| formula | space group | theory | remark | E_form [eV per atom] |
|---|---|---|---|---|
| La2ScIn9 | #164 | LDA | doubtful: it includes the strain energy of another functional's geometry | -0.48 |
| InSn | #194 | PBE | - | 0.10 |